Simulation summary

monoclinic ordered Ba0.5Sr0.25Ca0.25O [P2/m, No. 10], +5.4% [100]/[010] shear strain | GGA-PBEsol | energy relative to the unstrained structure 7.041 meV per atom | shear stress component 2.344 GPa
tetragonal magnesium sulfate [I-4, No. 82], under uniaxial strain of -0.5% in the [001] direction | r²SCAN | energy relative to the unstrained structure 0.040 meV per atom | uniaxial stress (tension positive) -0.079 GPa
ScHf3N2S2 [P3m1] | r²SCAN | bulk resistivity at room temperature 40 μΩ-cm
rhombohedral Sc2SnO [R-3m, No. 166] | SevenNet-0 (machine-learned potential) | incompressibility 128 GPa
GaAlNP [P3m1], +4.5% uniaxial strain along [0001] | r²SCAN | energy relative to the unstrained structure 23.02 meV per atom | uniaxial stress (tension positive) 10.76 GPa
rhombohedral LuAgSSe [R-3m, No. 166] | RS-DDH | calculated electronic band gap 2.2 eV
orthorhombic ordered Hf0.5Zr0.5Au [Pmmm, No. 47] | PET-OMAD-S (machine-learned potential) | volume per atom 19 Å^3/atom
rhombohedral ordered Ga0.8Al0.2N [R3m, No. 160] | r²SCAN | hole eff. mass (directional harmonic avg.) 0.487 mₑ
tetragonal Sc4HfCd [P4/mmm, No. 123] | GGA-PBEsol (remark: without LO-TO splitting) | highest Γ-point phonon frequency 195 1/cm
Ag3PSe4 [Pmn21] | GGA-PBEsol | heat of formation -0.1 eV atom⁻¹
orthorhombic In3GaAl2As6 [Pmm2, No. 25] | mBEEF (remark: doubtful: it includes the strain energy of another functional's geometry) | heat of formation -0.4 eV atom⁻¹
monoclinic SnTiSi2O7 [C2, No. 5] | GGA-PBEsol | volume per atom 12 Å^3/atom